First-principles data

## CsGeIBr2 [P4mm]
r2SCAN+rVV10 results
mass density: 4.56 g/cm3
cohesive energy: 2.97 eV/atom

## Ba₆N₃Te [P6₃/m]
DFT (r2SCAN) results
mass density: 4.73 g/cm3
cohesive energy: 3.76 eV/atom
density of states at the Fermi energy: 0.34 per eV per atom

## GdAuAl₃ [I4mm]
DFT (r2SCAN) results
mass density: 7.36 g/cm3
decomposition energy (negative if stable): -39 meV atom⁻¹
cohesive energy: 4.29 eV/atom
density of states at the Fermi energy: 0.23 per eV per atom

## W₈AlGe [R3̄m]
DFT-PBE results
mass density: 16.48 g/cm3
decomposition energy (negative if stable): 119 meV atom⁻¹
cohesive energy: 7.34 eV/atom
density of states at the Fermi energy: 0.50 per eV per atom

## Zr3Al3C5 [P-6m2]
DFT-PBEsol results
mass density: 5.21 g/cm3
density of states at the Fermi energy: 0.15 per eV per atom
lab value: Zr3Al3C5 (P63/mmc): density = 5.02 g/cm³ (ceramic)

## NaNiO2 [C2/c]
r2SCAN+U results
mass density: 4.83 g/cm3
lab value: NaNiO2 (monoclinic low-temperature form, C2/m): density = 4.72 g/cm³

## hafnium dioxide [P4/nmm]
optB86b-vdW results
mass density: 11.37 g/cm3
decomposition energy (negative if stable): 202 meV atom⁻¹
lab value: HfO2 (phase not stated): density = 10 g/cm³

## Ni₂As [P6̄2m]
DFT (r2SCAN) results
mass density: 8.70 g/cm3
cohesive energy: 4.27 eV/atom
density of states at the Fermi energy: 0.68 per eV per atom

## LiBiO₂ [C2/c]
DFT (r2SCAN) results
mass density: 6.93 g/cm3
decomposition energy (negative if stable): 5 meV atom⁻¹
cohesive energy: 3.98 eV/atom

## Ca3La2W2O12 [R-3]
DFT-PBE results
mass density: 6.17 g/cm3
decomposition energy (negative if stable): 39 meV atom⁻¹
cohesive energy: 6.48 eV/atom

## Tl3VF6 [R-3m]
r2SCAN+U results
mass density: 6.68 g/cm3
decomposition energy (negative if stable): 3 meV atom⁻¹

## alpha-vanadium oxysulfate
r2SCAN+U results
mass density: 3.50 g/cm3
decomposition energy (negative if stable): 19 meV atom⁻¹
lab value: density = 3.36 g/cm³ (α, powder, X-ray density)

## LiNi₃H₅ [Cmcm]
DFT (r2SCAN) results
mass density: 5.39 g/cm3
decomposition energy (negative if stable): 30 meV atom⁻¹
cohesive energy: 3.16 eV/atom
density of states at the Fermi energy: 0.24 per eV per atom

## TiV2O5 [C2/c]
DFT (r2SCAN) results
mass density: 4.59 g/cm3
decomposition energy (negative if stable): 16 meV atom⁻¹
cohesive energy: 6.42 eV/atom
lab value: density = 4.536 g/cm³ (berdesinskiite, from X-ray cell)

## LiCoGe₂O₆ [C2/c]
r2SCAN+U results
mass density: 5.09 g/cm3
decomposition energy (negative if stable): 92 meV atom⁻¹

## CaMg2 [P6/mmm], no spin
DFT-PBE results
mass density: 1.69 g/cm3
cohesive energy: 1.68 eV/atom
density of states at the Fermi energy: 0.82 per eV per atom

## LuAgSn [P-62m]
DFT (r2SCAN) results
mass density: 9.87 g/cm3
cohesive energy: 4.02 eV/atom
density of states at the Fermi energy: 0.13 per eV per atom

## trivanadium tetrasulfide [C2/m]
DFT-PBE results
mass density: 4.31 g/cm3
decomposition energy (negative if stable): 15 meV atom⁻¹
cohesive energy: 5.07 eV/atom
density of states at the Fermi energy: 0.38 per eV per atom

## L12 Pt₃Ga
DFT-PBE results
mass density: 17.75 g/cm3
decomposition energy (negative if stable): 15 meV atom⁻¹
cohesive energy: 5.24 eV/atom
density of states at the Fermi energy: 0.74 per eV per atom

## cesium hexafluorobromate(V) [R3̄]
DFT (r2SCAN) results
mass density: 3.78 g/cm3
decomposition energy (negative if stable): -68 meV atom⁻¹
cohesive energy: 2.50 eV/atom

## Lu₅Sc₂Ir₂S₂ [Imm2]
DFT-PBE results
mass density: 9.91 g/cm3
cohesive energy: 5.65 eV/atom
density of states at the Fermi energy: 0.54 per eV per atom

## SrSiAs2 [I-42d]
r2SCAN+rVV10 results
mass density: 4.40 g/cm3
decomposition energy (negative if stable): 26 meV atom⁻¹
cohesive energy: 3.98 eV/atom

## Cs₂FeAuF₆ [I4/mmm]
r2SCAN+U results
mass density: 5.58 g/cm3
decomposition energy (negative if stable): 92 meV atom⁻¹

## pyrite-type silicon(IV) oxide [Pa3̄]
DFT-PBE results
mass density: 4.42 g/cm3
decomposition energy (negative if stable): 575 meV atom⁻¹
cohesive energy: 5.81 eV/atom
lab value: SiO2 (phase not stated): cohesive energy = 433 kcal/mol; SiO2 (α-tridymite): density = 2.27 g/cm³ (298 K)

## RbZnScF₆ [P4₂/mmc], NM calculation
DFT (r2SCAN) results
mass density: 3.79 g/cm3
cohesive energy: 4.71 eV/atom

## NiCoAl2O6 [R3]
r2SCAN+U results
mass density: 5.03 g/cm3
decomposition energy (negative if stable): 57 meV atom⁻¹

## ThCoNi₄ [R3̄m]
DFT (r2SCAN) results
mass density: 10.52 g/cm3
decomposition energy (negative if stable): 13 meV atom⁻¹
cohesive energy: 5.18 eV/atom
density of states at the Fermi energy: 0.71 per eV per atom

## O3-potassium chromite
DFT (r2SCAN) results
mass density: 4.28 g/cm3
decomposition energy (negative if stable): -55 meV atom⁻¹
cohesive energy: 4.65 eV/atom

## Sb₂Te₂S [P3̄m1]
r2SCAN+D4 results
mass density: 5.79 g/cm3
decomposition energy (negative if stable): 4 meV atom⁻¹

## AcZnPO [P4/nmm]
DFT (r2SCAN) results
mass density: 7.25 g/cm3
cohesive energy: 4.87 eV/atom

## KCu₂P₄ [I4/mmm]
DFT (r2SCAN) results
mass density: 3.71 g/cm3
decomposition energy (negative if stable): -16 meV atom⁻¹
cohesive energy: 3.50 eV/atom
density of states at the Fermi energy: 0.16 per eV per atom

## PdICl [Pc]
rev-vdW-DF2 results
mass density: 5.53 g/cm3
decomposition energy (negative if stable): 23 meV atom⁻¹